Computed values

Ti2VN3 (P21/m), (010) surface, 7.4 Å film; PBEsol; work function 3.43 eV
CuNi2Ti (110) (P4/mmm), film thickness 10.7 Å; vdW-DF3-opt1; work function 4.80 eV